First-principles data

HSE06 run on FePtPdNi5 (P4/mmm, no. 123) finished: cell volume per atom = 12.3 Å3/atom
PET-OMat-S (machine-learned potential) run on Hg5Zn2Se7 (I-4m2) finished: lowest zone-centre optic mode frequency (negative when imaginary) = 19.76 cm^-1, lattice thermal conductivity at room temperature, averaged over x, y and z = 1.021 W/m-K, lattice thermal conductivity perpendicular to the c axis at room temperature = 1.187 W/m-K, orientation-averaged phonon thermal conductivity at room temperature for isotopically pure material = 1.026 W/m-K
SevenNet-l3i5 (machine-learned potential) run on CaMn2As2 (P-3m1, no. 164), under biaxial strain of +3% in the (0001) plane, other dimensions fixed (remark: not the ground state) finished: lowest zone-centre optic mode frequency (negative when imaginary) = 86.83 cm^-1
r2SCAN run on In6AlSb7 (R3m, no. 160) finished: ρ_calc = 5.414 g/cm^3, ⟨dNN⟩ = 2.799 Å, unit-cell edge length a = 4.599 Å, lattice parameter c = 78.78 Å, average Sb-site bond length (4 nearest neighbors) = 2.816 Å
PBEsol run on AgCuAl2Te4 (I-4, no. 82) (remark: doubtful) finished: static dielectric constant κ = 11.4
PET-MAD-S 1.6 (machine-learned potential) run on Cs3NaSe (Pm-3m, no. 221) finished: G_VRH = 2.56 GPa, polycrystalline Young's modulus (Hill) = 6.80 GPa, C11 = 17.06 GPa, C12 = 1.46 GPa, C44 = 0.93 GPa, VRH Poisson's ratio = 0.330
LDA run on MgY2F8 (C2/m, no. 12), uniaxial strain ε = +1.5% along [010] finished: cell volume per atom = 12.4 Å3/atom
MACE-MPA-0 (machine-learned potential) run on Sn2SSe (C2/m, no. 12) finished: highest Γ-point phonon frequency of the simulation cell = 189.0 cm^-1
LDA run on SrBaSi (P42/mmc) finished: lowest zone-centre optic mode frequency (negative when imaginary) = 16.00 cm^-1
r2SCAN run on ScAlN2 (R3m, no. 160) finished: unit-cell edge length a = 3.259 Å, lattice parameter c = 16.25 Å, ρ_calc = 3.331 g/cm^3, ⟨dNN⟩ = 1.948 Å, shortest center-to-vertex distance in the Sc coordination polyhedron = 2.043 Å, largest Sc–ligand distance in the first coordination shell = 2.143 Å
LDA run on GaAl3P3Sb (Cm, no. 8), pressurized to 1 GPa finished: calculated band gap Eg = 0.33 eV
MACE-MPA-0 (machine-learned potential) run on Li2Ca4PNSe2 (I4/mmm, no. 139) finished: cell volume per atom = 21.7 Å3/atom